Computed values

formula & symmetry & functional & ΔE_f [eV per atom] \\
\hline
AgLi2LaP2 & P-3m1 & r²SCAN & -0.93 \\